tetragonal intermetallic Nb₅Mo₄Mn in P4/mmm was studied in DFT-r2SCAN, where its formation energy equals -0.08 eV/atom. Within DFT-r2SCAN, cubic intermetallic YScPdZn in F4̄3m is found to have a formation energy of -0.61 eV/atom.